DFT results

cubic RhRuNbSc(110) slab in F-43m, 11.2 Å thick
functional: HSE06
remark: doubtful: it includes the strain energy of another functional's geometry
surface formation energy: 1.71 J/m²